We ran mBEEF on trigonal Sc₄Ga₂CN [P3̄m1] and found that its formation energy is -0.95 eV per atom. We ran DFT (LDA) on trigonal ordered SnS₁.₅Te₀.₅ [P3̄m1] (remark: doubtful: it includes the strain energy of another functional's geometry) and found that its formation energy is -0.41 eV per atom. When tetragonal Li₃CuCl₄ [I4̄2m] is calculated with DFT-PBEsol, the formation energy is -1.51 eV per atom. When trigonal TiNbV₂N₄ [P3m1] is calculated with PET-OMat-S (machine-learned potential), the formation energy is -1.17 eV per atom. When Ti6PdAg [Pm-3] is calculated with DFT (LDA), the formation energy is -0.23 eV per atom. We ran AM05 on orthorhombic PbMgSnTe₃ [Imm2] and found that its formation energy is -0.48 eV per atom. We ran r2SCAN+D4 on monoclinic InSbSeTe₂ [C2/m] (remark: doubtful: it includes the strain energy of another functional's geometry) and found that its formation energy is -0.35 eV per atom. When trigonal In₂Al₂PSb₃ [P3m1] is calculated with rSCAN (remark: doubtful: it includes the strain energy of another functional's geometry), the formation energy is -0.28 eV per atom.